First-principles data

r2SCAN with HSE06 band edges predicts that the point defect V(Na) in NaAlSiO4 [No. 29] (4a (0.02, 0.05, 0)) (remark: further charges may be stable) has an emission width at 300 K (electron capture at charge 0) of 0.85 eV. HSE predicts that the point defect Br(i) in Cs2RbGe2Br7 [No. 12] (remark: further charges may be stable) has a transition level above valence band (0/-1) of 0.00 eV and a transition level below conduction band (0/-1) of 1.77 eV. r²SCAN gives a (001) slab of melilite-type dicalcium magnesium disilicate (top layer a half-occupied layer of Ca, then 2 O) a tensile surface stress averaged over directions of -2.1 N/m. r2SCAN+rVV10 predicts that BaIr2F12 [No. 2] has an exfoliation energy of 17.5 meV/Å², an exfoliation energy of 28 meV/atom and a layer ionisation energy of 8.13 eV. HSE gives interstitial H in alpha-BeCl2 [Ibam] a transition level above valence band (+1/-1) of 3.74 eV and a transition level below conduction band (+1/-1) of 4.11 eV. HSE predicts that O on F's site in elpasolite Cs2NaScF6 [Fm-3m] has a transition level above valence band (+2/+1) of 0.09 eV, a transition level below conduction band (+2/+1) of 9.35 eV, a transition level above valence band (+1/0) of 1.83 eV, a transition level below conduction band (+1/0) of 7.61 eV, a transition level above valence band (0/-1) of 4.71 eV and a transition level below conduction band (0/-1) of 4.74 eV. r2SCAN+U gives a (010) slab of manganese(IV) selenite [No. 14] (top layer O, then O, Se, O and Mn) a filled surface states above valence top of 0.80 eV, an empty surface states below conduction bottom of 0.41 eV and a tensile surface stress averaged over directions of 0.1 N/m. HSE predicts that a (10-1) slab of MnIn2Zr2S6 [No. 12] (top layer 3 S, then MnIn2Zr2, from the bulk band edges) has an electron affinity of 3.65 eV. HSE gives the (Fe(Ga) + P(N)) complex in wurtzite gallium nitride a net spin moment (charge +1) of 4 μB, a net spin moment (charge 0) of 5 μB and a net spin moment (charge -1) of 4 μB. r2SCAN+U gives the neutral point defect V(F) in ordered Cs2K0.5Li0.5FeF6 [No. 166] (18h site at (0.14, 0.86, 0.46), F-rich conditions) a change of net moment of 1 μB. r2SCAN with HSE06 band edges gives the point defect V(B) in alpha-boron suboxide (site multiplicity 18, Wyckoff letter h, frac. coords 0.16 0.84 0.14) a zero phonon line (hole capture at charge -1) of 1.47 eV, a relaxation energy (hole capture at charge -1) of 0.31 eV, a mean phonon energy (hole capture at charge -1) of 94 meV, a lower bound on the Huang Rhys factor (hole capture at charge -1) of 3.3, a classical barrier to nonradiative capture (hole capture at charge -1) of 1.07 eV and an emission peak if radiative (hole capture at charge -1) of 1.16 eV. r2SCAN+rVV10 gives a (010) slab of germanium diphosphide [No. 55] (top layer P, then P and P) an outer atoms move out from slab middle (P) of -0.06 Å.